First-principles data

We ran r²SCAN on Li3Mg5GeSb3 in R3m and found that its crystal density is 3.41 g/cm^3, its decomposition energy (negative if stable) is 15 meV/atom and its cohesive energy is 2.67 eV per atom.

We ran derived from a search for surface states (r2SCAN) on the barium tin oxide BaSn2O5 in Cmce (remark: the crystal distorts in a learned potential) and found that its semilocal Eg(surface)/Eg(bulk) is 99 %.

When Li2V3Si3O10 in C2/c is calculated with r2SCAN+U, the computed band gap is 2.3 eV.

We ran r2SCAN+rVV10 on MnGe7As8Te20 in P1 and found that its E_f is 0.0 eV per atom.